First-principles data

formula & space group & measured & theory & remark & energy of formation [eV per atom] \\
\hline
Sr2N & R-3m & - & r2SCAN+D3(BJ) & doubtful: it includes the strain energy of another functional's geometry & -0.75 \\
CaCu5-type LaCo5 & P6/mmm & - & PBEsol & - & 0.01 \\
monoclinic MoAs2 & C2/m, #12 & - & PBEsol & - & -0.31 \\
alpha-quartz-type GaAsO4 & - & formation enthalpy -240.6 kcal/mol (298 K) & MACE-MPA-0 (machine-learned potential) & - & -1.65 \\
triclinic Al12Mo2WTi & P-1, #2 & - & PET-OMat-S (machine-learned potential) & - & -0.29 \\
tetragonal CuLaBaBO5 & P4bm, #100 & - & PBEsol & - & -2.59 \\
orthorhombic Al2GaAsSb2 & Imm2, #44 & - & PET-MAD-S 1.6 (machine-learned potential) & - & -0.32 \\
orthorhombic Pt5PdFe2 & Fmmm, #69 & - & PBE & - & -0.16 \\